First-principles data

[evGW@r2SCAN] ordered MgSe0.25Te0.75 (I-42m), biaxial ε_∥ = +1.6%, (001) plane: calculated lowest direct bandgap = 3.910 eV
[r2SCAN+D3(BJ)-ATM] lutetium niobate (P21/c) (remark: doubtful): electron effective mass m* = 0.70 mₑ
[rVV10] H2Pb2SOI2 (Cm): lowest optical-branch frequency at the BZ center (negative for an imaginary mode) = 18.53 cm-1
[SevenNet-0 (machine-learned potential)] Pt8Hf (I4/mmm): K_0 = 226 GPa